Computed values

formula; case; functional; smallest bond length between H of the adsorbate and Ru of the surface [Å]
atomic H adsorbed on Ru(0001) precovered with 1.9 chd per nm²; 1.59 nm² cell, chd: 1,3-cyclohexadiene; rev-vdW-DF2; 1.90